Calculated properties

Crystal & Symmetry & Case & Functional & Minimum interatomic distance r_min for Hf-Hf pairs [angstrom] & Shortest Hf–Ir distance [angstrom] & Minimum interatomic distance r_min for Ir-Ir pairs [angstrom] \\
\hline
Ir & No. 225 & Hf randomly substituted for Ir, 12.0 defects per 100 lattice sites & DFT-PBEsol & 2.80 & 2.61 & 2.63 \\